Simulation summary

| Compound | Space group | Case | Method | Largest Re–ligand distance in the first coordination shell [angstrom] | ε_zz (z normal to the (001) plane) [%] |
|---|---|---|---|---|---|
| Mo4ReS9Te | Cm, No. 8 | -1.6% biaxial strain in the (001) plane | rVV10 | 2.430 | 1.619 |